Compound & Space group & System & Functional & net μ_spin per cell [μB] & Maximum atom-resolved spin moment [μB] \\
\hline
Si2GeN4 & P21/m & C substituting for N (site 3 of 4), 1 in 16 & PBE+D3(BJ) & 1 & 0.734 \\